Calculated properties

Calculations on the Zr3N2(11-20) surface in R3m (8.0 Å film) with HSE06 (remark: doubtful: it includes the strain energy of another functional's geometry) yield a surface energy per unit area of 2.20 J/m². Calculations on HfPdNiAl in P-3m1 with PBEsol yield a mean density of states in a window of roughly ±0.4 eV centred on EF of 0.530 states/eV per atom. With r2SCAN, we obtain for AgAlSTe in Cc a CBM effective mass of 0.18 m₀. With rev-vdW-DF2, we obtain for ZrTi2SnSe8 in P2 a cell volume per atom of 23.8 Å³ per atom.